Compound  Space group  Method  Remark  Result
As5 P1 Sc6  C2/m, No. 12  r²SCAN  -  DOS within ~0.4 eV of E_F 0.118 states/eV per atom
Co10 Nb1 Ti1  R3̄, No. 148  BEEF-vdW  doubtful  DOS within ~0.4 eV of E_F 1.219 states/eV per atom; spin polarization P close to the Fermi level -48.24 %; maximum site-projected spin moment 1.384 Bohr magnetons